First-principles data

1. V_Ta in a-Cu50Ta50, sample mean, one value per site: DFT-r2SCAN (remark: not checked against measurements; a learned potential made the glass; only 2 sites gave a value; sites were chosen for an easy hop of the host's atom) Ta–vacancy exchange barrier for a neighbouring Ta atom 0.42 eV
2. V_Ta in a-Ta50Si20N30, sample mean, one value per site: DFT-r2SCAN (remark: not checked against measurements; a learned potential made the glass; sites were chosen for an easy hop of the host's atom) Ta–vacancy exchange barrier for a neighbouring Ta atom 1.77 eV